DFT results

crystal & space group & theory & bulk modulus [GPa] \\
\hline
LaPd3Se4 & Pm-3n, no. 223 & r2SCAN & 92 \\
In2S2Se2Zn & F-43m, no. 216 & r2SCAN & 70 \\
As48La4Rh3Ru12Sb & R-3, no. 148 & r2SCAN & 128 \\
Cd16PdTe16 & R3m, no. 160 & r2SCAN & 41 \\
Sc6Nb2C7 & P4332 & r2SCAN & 157 \\
CsSb3Sn2Ti3 & P6/mmm, no. 191 & r2SCAN+rVV10 & 41 \\
Fe9GaGe2 & P63/mmc & r2SCAN & 145 \\
matlockite-type BrFPb & - & r2SCAN+rVV10 & 49 \\
MgO6PbTe & P42nm, no. 102 & r2SCAN & 155 \\
GeMg31O40Zn8 & P4/m, no. 83 & r2SCAN & 170 \\
half-Heusler TiIrSb & F-43m & r2SCAN+rVV10 & 177 \\
AlIr2Mg2 & I4/mmm, no. 139 & r2SCAN & 108 \\
Mg3Ni5Pt & R-3m & r2SCAN & 143 \\
FeAlCrO4 & P4122 & r2SCAN+U & 199 \\
Ni2RhTi & P4/mmm, no. 123 & r2SCAN & 220 \\
CoSiYb & Pnma, no. 62 & r2SCAN & 88 \\
AgAl2N4Pb4Zr8 & Pm, no. 6 & PBEsol & 102 \\
Ga2Ir3O12Pd & Cmmm, no. 65 & r2SCAN & 241 \\
GaLaSe3 & Pnma, no. 62 & r2SCAN & 69 \\
BaHfKNO5W & Imm2, no. 44 & r2SCAN & 140 \\
Mo6NbS8 & P1, no. 1 & PBEsol & 81 \\
LuOF & P4/nmm & r2SCAN & 149 \\
FeNi2Pd3 & Cmmm, no. 65 & r2SCAN & 190 \\
Nb3S6Ti & P63/mcm, no. 193 & r2SCAN+rVV10 & 103 \\